Within optB88-vdW//rev-vdW-DF2, *CH<sub>3</sub>CH<sub>2</sub>CH<sub>2</sub> → *CH<sub>3</sub>CHCH<sub>2</sub> + *H on NbSi<sub>2</sub>(10-12) (Si-terminated) (remark: the same calculation in rev-vdW-DF2 missed its lab check) is found to have an activation barrier from the adsorbed reactant of 1.50 eV.
Within RPBE//rev-vdW-DF2, cleavage of oxygen from surface-bound CFCCHC(CF<sub>2</sub>)O, with CF<sub>2</sub>CCHCCF and O both staying adsorbed, on θ-CuAl<sub>2</sub>(001) terminated by aluminum is found to have an activation barrier from the adsorbed reactant of 1.11 eV.
Within rev-vdW-DF2, the reaction Si2* → 2 Si* on Al-terminated Al3Ti(110) (remark: this method missed its lab check) is found to have an activation barrier from the adsorbed reactant of 0.26 eV.
CH<sub>3</sub>CCH* → CH<sub>2</sub>CCH* + H* on Mo(111) was studied in RPBE//rev-vdW-DF2, where its activation barrier from the adsorbed reactant equals 0.52 eV and its energy of the transition state relative to the gas-phase reactant equals -1.51 eV.
the reaction WOCl* → WO* + Cl* on W(110) was studied in rev-vdW-DF2 (remark: this method missed its lab check), where its activation barrier from the adsorbed reactant equals 0.73 eV.
the reaction Ru(EtCp)* → Ru(cyclo[C(CH2CH2)CHCHCHCH])* + H* on Ru(10-11) was studied in optB88-vdW//rev-vdW-DF2 (remark: the same calculation in rev-vdW-DF2 missed its lab check), where its activation barrier from the adsorbed reactant equals 0.70 eV.
Al(CH<sub>3</sub>)<sub>3</sub>* → Al(CH<sub>3</sub>)<sub>2</sub>* + CH<sub>3</sub>* on Cu(111) was studied in optB88-vdW//rev-vdW-DF2 (remark: the same calculation in rev-vdW-DF2 missed its lab check; only an estimate, as no saddle converged), where its activation barrier from the adsorbed reactant equals 0.30 eV and its energy of the transition state relative to the gas-phase reactant equals -0.56 eV.
Ti(CH<sub>3</sub>)Cl_ads → Ti(CH<sub>3</sub>)_ads + Cl_ads on silicon-terminated TiSi<sub>2</sub>(111) with the C54 structure was studied in r2SCAN+rVV10//rev-vdW-DF2 (remark: the same calculation in rev-vdW-DF2 missed its lab check), where its activation barrier from the adsorbed reactant equals 0.85 eV.
*CH<sub>3</sub>OH → *CH<sub>3</sub>O + *H on TaSi<sub>2</sub>(10-12) (Si-terminated) was studied in RPBE//rev-vdW-DF2 (remark: the surface itself rearranges), where its activation barrier from the adsorbed reactant equals 0.69 eV and its energy of the transition state relative to the gas-phase reactant equals 0.65 eV.
CH<sub>3</sub>CH* → CH<sub>3</sub>C* + H* on the Sc/Si-terminated ScSi(010) surface (lattice constants c < a < b) was studied in r2SCAN+rVV10//rev-vdW-DF2 (remark: the same calculation in rev-vdW-DF2 missed its lab check), where its activation barrier from the adsorbed reactant equals 0.90 eV.
the reaction COH* → OH* + C* on N-terminated ε-TaN(10-11) was studied in optB88-vdW//rev-vdW-DF2 (remark: the same calculation in rev-vdW-DF2 missed its lab check), where its activation barrier from the adsorbed reactant equals 0.67 eV.
Within optB88-vdW//rev-vdW-DF2, the bond scission of adsorbed CHNH that gives CH* and NH* on the Al-terminated (100) surface of RuAl (remark: the same calculation in rev-vdW-DF2 missed its lab check) is found to have an activation barrier from the adsorbed reactant of 1.28 eV.